Computed values

With HSE06, we obtain for LiTlO2 (lithium thallium oxide) (space group I41/amd) a computed VBM–CBM gap of 1.31 eV.

Calculations on Tl2Pd5Se6 (thallium palladium selenide) (space group R-3m) with PBEsol yield a computed VBM–CBM gap of 0.00 eV.